First-principles data

Calculations on rhombohedral Bi4S3SeTe2 (R3m) with vdW-DF3-opt2 yield a computed lowest direct band-gap energy E_dir of 0.368 eV. Calculations on rhombohedral NaScPb2O6 (R3) (ε_biax = +0.5% in the (10-10) plane) with HSE06 yield a computed lowest direct band-gap energy E_dir of 1.995 eV.